Computed values

Compound & Space group & Method & Width of the spectral range with hyperbolic behavior [eV] & C* value in CIELAB colour space & Lightness L* & a* (redness/greenness) & CIE b* & Lowest plasma energy ħω_p over all polarisations [eV] \\
\hline
V3PN & No. 63 & r2SCAN+rVV10 & 0.00 & 7 & 83 & 0.00 & 7 & 2.94 \\
Ca2Hg & Pnma & r²SCAN & 0.00 & 1 & 85 & -1 & 0.00 & 2.22 \\
Ca3Zn2 & P4/mbm & r²SCAN & 0.00 & 1 & 90 & -1 & 1 & 3.80 \\
Sc2TaAlC2 & No. 194 & r²SCAN & 0.48 & 9 & 76 & 3 & 8 & 1.52 \\